1. Al2ZrO5 (Pmmn): r2SCAN bulk modulus B 164 GPa
2. La2MnN3 (Immm): r2SCAN bulk modulus B 148 GPa
3. Mg2Sb2O7 (Fd-3m): r2SCAN bulk modulus B 166 GPa
4. Zn3Ni6Co2Mg5 (R-3m): r2SCAN bulk modulus B 110 GPa
5. NaCuMnGeO4 (P2/c): r2SCAN+U bulk modulus B 128 GPa
6. InHg4AsSe4 (R3m): r2SCAN+rVV10 bulk modulus B 51 GPa
7. fergusonite lanthanum orthoniobate: PBEsol bulk modulus B 127 GPa [experiment: bulk modulus 111 GPa]
8. chalcopyrite copper iron diselenide: r2SCAN bulk modulus B 70 GPa
9. TcMn2Si (I4/mmm): r2SCAN bulk modulus B 166 GPa
10. BiAu3Pt2La3 (P-62m): PBEsol bulk modulus B 95 GPa
11. Co4KO8 (I4/m): r2SCAN bulk modulus B 186 GPa
12. SnGaInO5 (P2/m): r2SCAN bulk modulus B 157 GPa
13. BiTa6Sb (Pm-3): r2SCAN bulk modulus B 191 GPa
14. MnAs (P63/mmc): r2SCAN bulk modulus B 76 GPa
15. V3Si2O8 (Pc): r2SCAN+U bulk modulus B 186 GPa
16. YSc2Bi2Te (P63/mmc): r2SCAN bulk modulus B 63 GPa
17. Ba2Ca2Sb2O (I4/mmm): r2SCAN bulk modulus B 43 GPa
18. Ga4Fe5Cd3S16 (P1): r2SCAN bulk modulus B 41 GPa
19. Co2Mo3Nb5Zr18 (P-6m2): r2SCAN bulk modulus B 124 GPa
20. Cr11VTa4Ti2 (P3m1): r2SCAN bulk modulus B 240 GPa
21. NiMg4O5 (I4/m): r2SCAN bulk modulus B 175 GPa
22. VNb2S4 (Pmma): r2SCAN bulk modulus B 103 GPa
23. Ti3CsTe3 (P6_3/m): r2SCAN bulk modulus B 20 GPa
24. MgZnBe4N4 (R3m): r2SCAN bulk modulus B 194 GPa
25. L21 TiFe2Sb: r2SCAN bulk modulus B 151 GPa
26. Pt7Ni9 (R-3m): r2SCAN bulk modulus B 217 GPa
27. ZnSiSb2 (R3m): r2SCAN+D4 bulk modulus B 54 GPa
28. BaSn2Sb2 (R-3m): r2SCAN+rVV10 bulk modulus B 39 GPa
29. Ti4Al2Fe2Sr7As2O17 (I4/mmm): r2SCAN bulk modulus B 133 GPa
30. V3O5F (Pmn21): r2SCAN+U bulk modulus B 188 GPa
31. Cr3MgTe6 (P-31m): r2SCAN bulk modulus B 50 GPa
32. AgCo2Ti5C5 (Pmma): PBEsol bulk modulus B 216 GPa